DFT results

Ni₂Co₅Mn (P4/mmm), neutral Ni vacancy (V_Ni) (next to 12 Co), 32 atoms/cell; r2SCAN; DOS near E_F (about ±0.4 eV) 0.753 states/eV per atom; near-E_F spin polarization -61.68 %; cell spin magnetic moment 56.64 μB; highest spin moment of any atom 3.586 μB
Al₅Rh₄Ir (P4/mmm), neutral Rh vacancy (V_Rh) (site 1 of 2), 40 atoms/cell; HSE06; DOS near E_F (about ±0.4 eV) 0.185 states/eV per atom
AlPd₂Pt (Fmmm); r2SCAN+rVV10; DOS near E_F (about ±0.4 eV) 0.543 states/eV per atom
AlTi₃C (Pm3̄m), Sc dopant on a Ti site (Sc_Ti), 1 of 24 replaced; PBEsol; DOS near E_F (about ±0.4 eV) 0.641 states/eV per atom
D019 MoCo3 (P63/mmc), Re substituting for Mo, 16.7% Re; PBEsol; DOS near E_F (about ±0.4 eV) 0.941 states/eV per atom; near-E_F spin polarization 0.05 %; cell spin magnetic moment 4.535 μB; highest spin moment of any atom 0.313 μB
Pd₅LaCaP₂ (P4/mmm), Hf dopant on a Ca site (Hf_Ca), 1 of 4 replaced; r2SCAN; DOS near E_F (about ±0.4 eV) 0.275 states/eV per atom
GaAu₂BaSi (Cmme), Ag dopant on an Au site (Ag_Au) (4-fold site), 1 of 12 replaced; r2SCAN+rVV10; DOS near E_F (about ±0.4 eV) 0.461 states/eV per atom
V13Pd3 (Amm2), neutral V vacancy (site 1 of 7), 32-atom cell; r2SCAN+SOC; DOS near E_F (about ±0.4 eV) 1.070 states/eV per atom
ZrTa2C3 (C2/c), neutral Ta vacancy (site 1 of 2), 36-atom cell; r2SCAN+SOC; DOS near E_F (about ±0.4 eV) 0.235 states/eV per atom
2H-NbSe2 (P63/mmc); LDA; DOS near E_F (about ±0.4 eV) 0.740 states/eV per atom
PbAl₁₁Ru₂ (P1), dopants far apart; HSE06 (remark: doubtful: the average over energy may be far from the value at the Fermi level itself, and can even change the other way); DOS near E_F (about ±0.4 eV) 0.239 states/eV per atom
Fe₂YGe₂ (I4/mmm), As dopant on a Ge site (As_Ge), 25% As substitution; HISS (remark: doubtful: the cells may be in different spin or electronic states, so their differences needn't come from the stated change); DOS near E_F (about ±0.4 eV) 0.291 states/eV per atom; near-E_F spin polarization -11.64 %; cell spin magnetic moment 9.112 μB; highest spin moment of any atom 2.402 μB
Zn₂Rh₄TiGe (P4/mmm), Al dopant on a Ge site (Al_Ge), 1 of 4 replaced; PBEsol; DOS near E_F (about ±0.4 eV) 0.281 states/eV per atom
Sr8Pd5Au (I-4); TASK; DOS near E_F (about ±0.4 eV) 0.415 states/eV per atom
CsCl-type InRh, Si dopant on an In site (Si_In), 1 of 16 replaced; r2SCAN-L; DOS near E_F (about ±0.4 eV) 0.522 states/eV per atom
BaLaO (P4/nmm); HISS (remark: doubtful: it relaxed to a cell whose proportions differ from the given one's by over 8%); DOS near E_F (about ±0.4 eV) 0.864 states/eV per atom
Zn₆Gd₂Ge₃ (P6̄2m); PBEsol; DOS near E_F (about ±0.4 eV) 0.504 states/eV per atom; near-E_F spin polarization -63.85 %; highest spin moment of any atom 6.771 μB
KCuF3 (Pm-3m), neutral H interstitial, 40-atom cell; LDA; DOS near E_F (about ±0.4 eV) 0.333 states/eV per atom
Ru₅Mn (Amm2); LDA; DOS near E_F (about ±0.4 eV) 0.902 states/eV per atom
V3GaC (Cmcm); r2SCAN+SOC; DOS near E_F (about ±0.4 eV) 0.640 states/eV per atom
PdTa₂S₆ (C2/m), Si dopant on a S site (Si_S) (site 3 of 3), 1 of 18 replaced; HSE06+D3(BJ); DOS near E_F (about ±0.4 eV) 0.177 states/eV per atom
Cu2PS4 (I-42m), As substituting for P, 1 in 8; PBEsol; DOS near E_F (about ±0.4 eV) 0.653 states/eV per atom
Sn₅Ge₄Si₃ (Cm), Bi dopant on a Sn site (Bi_Sn) (next to 1 Ge and 3 Sn), 1 of 15 replaced; r2SCAN+rVV10+SOC; DOS near E_F (about ±0.4 eV) 0.205 states/eV per atom
Co₇Hf₄Ge₃Si₃ (R3m), neutral Hf vacancy (V_Hf) (12-fold site), 34 atoms/cell; HSE06; DOS near E_F (about ±0.4 eV) 0.256 states/eV per atom
Sn₂Rh₃Ca (P6mm), neutral Ca vacancy (V_Ca), 36 atoms/cell; r2SCAN+SOC; DOS near E_F (about ±0.4 eV) 0.537 states/eV per atom
L10 iron platinum (P4/mmm), Zn dopant on a Fe site (Zn_Fe), 25% Zn substitution; HSE06; DOS near E_F (about ±0.4 eV) 0.326 states/eV per atom; near-E_F spin polarization -47.09 %; cell spin magnetic moment 11.51 μB; highest spin moment of any atom 3.638 μB
TaHfVC₃ (P3m1); TM; DOS near E_F (about ±0.4 eV) 0.365 states/eV per atom
GaNi₃Ca₂Si₄ (P4̄m2), Sc dopant on a Ca site (Sc_Ca), 1 of 8 replaced; r2SCAN; DOS near E_F (about ±0.4 eV) 0.367 states/eV per atom
Y₆SiS₅ (C2/m); M11-L; DOS near E_F (about ±0.4 eV) 0.431 states/eV per atom
Ti₃HfN (Amm2); r2SCAN+rVV10+SOC; DOS near E_F (about ±0.4 eV) 0.759 states/eV per atom
Cu3Au-type SnPt₃; WC; DOS near E_F (about ±0.4 eV) 0.347 states/eV per atom
Hf₂Ge (I4/mcm), Fe dopant on a Ge site (Fe_Ge), 1 of 8 replaced; HSEsol; DOS near E_F (about ±0.4 eV) 0.567 states/eV per atom